First-principles data

| Compound | Space group | System | Method | Remark | Result |
|---|---|---|---|---|---|
| TaMoW2N4 | P3m1, No. 156 | - | GGA-PBE | - | density of states within about 0.2 eV of the Fermi level 0.324 states/eV per atom |
| AuBe | P213 | (001) surface, 9.3 Å film | r2SCAN+D3(BJ)-ATM | - | density of states within about 0.2 eV of the Fermi level 0.250 states/eV per atom |
| PtSTe | P63mc, No. 186 | two-dimensional structure, 5 layers | PBE+D3(BJ) | - | density of states within about 0.2 eV of the Fermi level 0.524 states/eV per atom |
| PdPt | - | (101)-cut slab, about 14 Å thick ({111} on the underlying cubic axes), with Ru for the outermost Pt | GGA-PBEsol | - | density of states within about 0.2 eV of the Fermi level 1.722 states/eV per atom; spin polarisation near the Fermi level 2.19 %; largest spin moment on one atom 0.182 μB |
| Ge2P2Te | P-3m1, No. 164 | two-dimensional structure, 3 layers | rSCAN | - | density of states within about 0.2 eV of the Fermi level 0.400 states/eV per atom |
| MoP | - | (11-20)-cut slab, about 10 Å thick, with C for the outermost P | GGA-PBEsol | - | density of states within about 0.2 eV of the Fermi level 0.664 states/eV per atom |
| NiCoFe2 | Pmmm, No. 47 | - | GGA-PBEsol | doubtful | density of states within about 0.2 eV of the Fermi level 1.072 states/eV per atom; spin polarisation near the Fermi level -38.46 % |
| SnAuCu | I4/mmm, No. 139 | - | GGA-PBE | - | density of states within about 0.2 eV of the Fermi level 0.310 states/eV per atom |
| CuTi(110) surface | P4/mmm, No. 123 | 9.3 Å film | LDA | - | density of states within about 0.2 eV of the Fermi level 1.399 states/eV per atom |
| IrPt | - | (010) film, about 8 Å thick, with Co for the outermost Ir | GGA-PBE | - | density of states within about 0.2 eV of the Fermi level 1.489 states/eV per atom; spin polarisation near the Fermi level -15.82 %; largest spin moment on one atom 1.899 μB |
| SnHfS2Se2 | P2/m, No. 10 | - | PBE+D3(BJ) | doubtful | density of states within about 0.2 eV of the Fermi level 0.146 states/eV per atom |
| Cu3Co2(001) surface | Immm, No. 71 | 12.2 Å film | GGA-PBEsol | - | density of states within about 0.2 eV of the Fermi level 0.969 states/eV per atom; spin polarisation near the Fermi level -65.38 %; largest spin moment on one atom 1.670 μB |
| ordered W0.5Mo0.5N(10-10) surface | P-3m1, No. 164 | 4.9 Å film | GGA-PBE | doubtful | density of states within about 0.2 eV of the Fermi level 0.436 states/eV per atom |
| RuMo | P-6m2, No. 187 | - | optB88-vdW | - | density of states within about 0.2 eV of the Fermi level 0.905 states/eV per atom; mean Fermi velocity 5.211 10⁵ m/s |
| GaHf2 | I4/mcm, No. 140 | - | GGA-PBE | - | density of states within about 0.2 eV of the Fermi level 0.946 states/eV per atom |
| Cu2Rh(001) surface | I4/mmm, No. 139 | 5.5 Å film | GGA-PBE | - | density of states within about 0.2 eV of the Fermi level 1.187 states/eV per atom |
| ReWS4 | Cm, No. 8 | two-dimensional structure, 2 layers | PBE+D3(BJ) | - | density of states within about 0.2 eV of the Fermi level 0.447 states/eV per atom |
| Ag3Pd | Pm-3m | - | GGA-PBE | doubtful | density of states within about 0.2 eV of the Fermi level 0.273 states/eV per atom |
| Ti2HfN3 | I4/mmm, No. 139 | - | r2SCAN+rVV10 | - | density of states within about 0.2 eV of the Fermi level 0.361 states/eV per atom |
| MnP(100) surface | Pnma, No. 62 | 7.7 Å film | GGA-PBEsol | - | density of states within about 0.2 eV of the Fermi level 0.856 states/eV per atom; spin polarisation near the Fermi level -7.25 %; largest spin moment on one atom 2.134 μB |
| B20 NiSi(001) surface | - | 6.7 Å film | LDA | - | density of states within about 0.2 eV of the Fermi level 0.380 states/eV per atom |
| WMoVS6 | Cm | - | r2SCAN+rVV10 | - | density of states within about 0.2 eV of the Fermi level 0.343 states/eV per atom |
| TaHfS2Te2 | P2/m, No. 10 | two-dimensional structure, 3 layers | LDA | - | density of states within about 0.2 eV of the Fermi level 0.508 states/eV per atom |
| Al2In2Se3Te3 | Pm, No. 6 | - | PBE+D3(BJ) | - | density of states within about 0.2 eV of the Fermi level 0.094 states/eV per atom |